Computed values

Crystal, System, Method, Remark, Result
Al(dmap)(CH3)2 adsorbed on Al/Ni-terminated NiAl(110) precovered with 2.4 dmap per nm², "1.64 nm² cell, dmap: 1-dimethylamino-2-propoxide", RPBE//rev-vdW-DF2, the same calculation in rev-vdW-DF2 missed its lab check on clean surfaces; the layer has a lower arrangement that the search missed, ΔE_ads (negative for stable adsorption) 0.29 eV
Zr(NMe2)4 adsorbed on bare hexagonal La2O3(0001), "coverage 0.83 per nm², intact", ωB97M-V//r²SCAN+rVV10, not checked against measurements, binding energy to the surface (negative if bound) -2.84 eV
TSA/clean AlN(10-10), "coverage 1.08 per nm², intact", ωB97M-V//r²SCAN+rVV10, "not checked against measurements; at best metastable, as a reacted form is lower in r2SCAN+rVV10", binding energy to the surface (negative if bound) -1.31 eV
HCOOH adsorbed on Ru(10-15) precovered with 5.9 C2H5 per nm², 1.35 nm² cell, RPBE//rev-vdW-DF2, "the same calculation in rev-vdW-DF2 missed its lab check on clean surfaces; the layer rearranges into a higher form than its reference, and a lower one may exist; the layer has a lower arrangement that the search missed; the search may have missed a lower arrangement of the layer", ΔE_ads (negative for stable adsorption) 0.87 eV
Ni(CH2CHCH2)2 adsorbed on Ni-terminated δ-Ni2Si(100) (axes b < a < c) precovered with 8.6 SiCl per nm², 1.05 nm² cell, RPBE//rev-vdW-DF2, the same calculation in rev-vdW-DF2 missed its lab check on clean surfaces; the layer has a lower arrangement that the search missed, ΔE_ads (negative for stable adsorption) 0.18 eV
Si₂Cl₆ on Si-terminated NiSi₂(111) with 15.6 Ni atoms per nm² preadsorbed, 1.15 nm² cell, RPBE//rev-vdW-DF2, the same calculation in rev-vdW-DF2 missed its lab check on clean surfaces, ΔE_ads (negative for stable adsorption) 0.51 eV
H₂ adsorbed on the Ir(211) surface with 2.2 preadsorbed acetylacetonate ligands per nm², "1.82 nm² cell, acac: acetylacetonate", r²SCAN+rVV10//rev-vdW-DF2, the same calculation in rev-vdW-DF2 missed its lab check on clean surfaces; it may split as it lands, ΔE_ads (negative for stable adsorption) -0.10 eV
"H2O2 adsorbed on θ-TaN(0001), with a full layer of NH in the places of the next N", "coverage 1.12 per nm², intact", r²SCAN+rVV10, not checked against measurements; an idealized termination, binding energy to the surface (negative if bound) -0.47 eV